Calculated properties

## PbK2P2O7 [P-1]
r2SCAN meta-GGA results
number of 3p electrons per potassium atom in filled states: 6.0
occupied K 3p band center relative to the valence band maximum: -11.52 eV
number of 6s electrons per lead atom in filled states: 1.9
occupied Pb 6s band center relative to the valence band maximum: -4.91 eV
number of 6p electrons per lead atom in filled states: 0.9
occupied Pb 6p band center relative to the valence band maximum: -3.50 eV

## Fr2Hf(BO3)2 [R-3m]
r2SCAN meta-GGA results
number of 5d electrons per hafnium atom in filled states: 1.7
occupied Hf 5d band center relative to the valence band maximum: -3.98 eV
number of 2p electrons per boron atom in filled states: 1.0
occupied B 2p band center relative to the valence band maximum: -4.63 eV
number of 2p electrons per oxygen atom in filled states: 5.0
occupied O 2p band center relative to the valence band maximum: -2.91 eV

## CdKRbI4 [P21/m]
r²SCAN+rVV10 results
number of 4p electrons per rubidium atom in filled states: 6.0
occupied Rb 4p band center relative to the valence band maximum: -10.04 eV
number of 3p electrons per potassium atom in filled states: 6.0
occupied K 3p band center relative to the valence band maximum: -12.83 eV
number of 4d electrons per cadmium atom in filled states: 10
occupied Cd 4d band center relative to the valence band maximum: -7.65 eV

## Ti3ICl7 [Cm]
r²SCAN+U+rVV10 results
number of 3d electrons per titanium atom in filled states: 2.5
occupied Ti 3d band center relative to the valence band maximum: -2.61 eV
number of 5p electrons per iodine atom in filled states: 5.2
occupied I 5p band center relative to the valence band maximum: -3.22 eV
number of 3p electrons per chlorine atom in filled states: 5.5
occupied Cl 3p band center relative to the valence band maximum: -4.06 eV

## Mo2ScBa3O9 [Cm]
r²SCAN+U results
number of 2p electrons per oxygen atom in filled states: 5.0
occupied O 2p band center relative to the valence band maximum: -3.62 eV

## NpFeRh2 [P4/mmm]
r2SCAN meta-GGA results
number of 6d electrons per neptunium atom in filled states: 3.0
barycentre of the filled part of the Np 6d band referenced to the Fermi energy: -3.30 eV
number of 5f electrons per neptunium atom in filled states: 4.0
barycentre of the filled part of the Np 5f band referenced to the Fermi energy: -1.33 eV
number of 3d electrons per iron atom in filled states: 6.5
barycentre of the filled part of the Fe 3d band referenced to the Fermi energy: -3.24 eV

## Ga3RhLa2 [Fmmm]
r2SCAN meta-GGA results
number of 5d electrons per lanthanum atom in filled states: 2.0
barycentre of the filled part of the La 5d band referenced to the Fermi energy: -2.07 eV
number of 4f electrons per lanthanum atom in filled states: 0.2
barycentre of the filled part of the La 4f band referenced to the Fermi energy: -1.34 eV
number of 4d electrons per rhodium atom in filled states: 8.4
barycentre of the filled part of the Rh 4d band referenced to the Fermi energy: -2.17 eV

## CuPd2Ca2 [C2/c]
r2SCAN meta-GGA results
number of 4d electrons per palladium atom in filled states: 9.6
barycentre of the filled part of the Pd 4d band referenced to the Fermi energy: -2.98 eV
number of 3d electrons per copper atom in filled states: 9.8
barycentre of the filled part of the Cu 3d band referenced to the Fermi energy: -2.56 eV